Sr2NiO4 (space group I4/mmm), spins alternating (110) planes by DFT-PBEsol => density of states within about 0.4 eV of the Fermi level 1.133 states/eV per atom, largest spin moment on one atom 0.000 μB, energy relative to the ferromagnetic start 25.72 meV per Ni atom
FeCoPt (space group Pnma), in the FeCoNi lattice by DFT-PBEsol => density of states within about 0.4 eV of the Fermi level 1.359 states/eV per atom, spin polarisation near the Fermi level 30.44 %, shear modulus (Hill average) 137.0 GPa, Young's modulus (Hill average) 368.8 GPa, largest spin moment on one atom 1.862 μB, Poisson's ratio (Hill average) 0.346
BaMnNiAs2 (space group I-4m2), parallel spins by DFT-HSE06 => density of states within about 0.4 eV of the Fermi level 0.301 states/eV per atom, spin polarisation near the Fermi level 89.00 %, largest spin moment on one atom 3.868 μB
Al3B5P5As3 (space group P3m1) by TPSS => density of states within about 0.4 eV of the Fermi level 0.089 states/eV per atom
La4In5S13 (space group Pbam) by DFT-HSE06 => density of states within about 0.4 eV of the Fermi level 0.115 states/eV per atom
Ta3Co4Ge4 (space group Immm), in the Zr3Co4Ge4 lattice by DFT-r2SCAN => density of states within about 0.4 eV of the Fermi level 0.605 states/eV per atom
C6H12AgN2O8 (space group P-1), external pressure of 2 GPa by rVV10 (remark: doubtful: the average over energy may be far from the value at the Fermi level itself, and can even change the other way) => density of states within about 0.4 eV of the Fermi level 0.097 states/eV per atom
CoNi2Cu3Al6 (space group Pm), under biaxial strain of +4.5% in the (001) plane, other dimensions fixed by DFT-r2SCAN => density of states within about 0.4 eV of the Fermi level 0.283 states/eV per atom, spin polarisation near the Fermi level -9.37 %, largest spin moment on one atom 1.042 μB